Simulation summary

* InAuSb2 in P-4m2: rSCAN (remark: doubtful: it includes the strain energy of another functional's geometry) formation energy from the elements 0.01 eV atom⁻¹
* Pt2Bi2Te5 in P-3m1: DFT-LDA (remark: doubtful: it includes the strain energy of another functional's geometry) formation energy from the elements -0.23 eV atom⁻¹
* B2 TiPt in Pm-3m: AM05 formation energy from the elements -0.77 eV atom⁻¹
* VPtNi2Si4 in Pm: PET-OMat-S (machine-learned potential) formation energy from the elements -0.31 eV atom⁻¹
* Ga2SbCl in P-6m2: DFT-LDA formation energy from the elements -0.23 eV atom⁻¹
* CuIO3 in P63: DFT (PBEsol) (remark: doubtful) formation energy from the elements -0.41 eV atom⁻¹
* SnSiGe2O8 in C2/m, 33% unlike-species pairs, C2/m ordering: MACE-MPA-0 (machine-learned potential) formation energy from the elements -1.97 eV atom⁻¹
* AuNiO2 in P-4m2: DFT (PBE) (remark: doubtful: it includes the strain energy of another functional's geometry) formation energy from the elements -0.28 eV atom⁻¹